Crystal & Space group & System & Theory & Remark & Result \\
\hline
InBi4Te7 & P-3m1 & - & rVV10 & - & DOS near E$_{F}$ (about ±0.4 eV) 0.254 states/eV per atom \\
WZ InAs & - & Si on the In site (SiIn), on 1 of 18 sublattice sites & HSE & doubtful: it includes the strain energy of another functional's geometry & substitution energy 1.67 eV \\
ordered Sn$_{0.25}$Si$_{0.75}$ & Pmmn, no. 59 & (100)-oriented surface, H-passivated thin film, t = 8.1 Å & HSE & - & calculated E$_{g}$ 1.85 eV \\
D022 NbAl3 & I4/mmm & Zr substituting for Al (site 1 of 2), 1 in 27 & MACE-MPA-0 (machine-learned potential) & - & substitution energy 1.36 eV \\
Nb5Ru6Pd & Immm & (001) surface, 12.7 Å film & r2SCAN+SOC & - & work function φ 4.60 eV \\
Mo$_{3}$CrC$_{4}$ & Imm2, no. 44 & (100)-oriented surface, 4.3-Å-thick slab & HLE17 & - & work function φ 4.71 eV \\
PbSi$_{5}$Ge$_{6}$ & P3m1, no. 156 & - & r2SCAN+rVV10 & - & DOS near E$_{F}$ (about ±0.4 eV) 0.153 states/eV per atom \\
Cu$_{3}$SbSe$_{4}$ & P$\bar{4}$3m, no. 215 & P on the Se site (PSe), on 1 of 16 sublattice sites & GGA-PBEsol & - & substitution energy 0.60 eV \\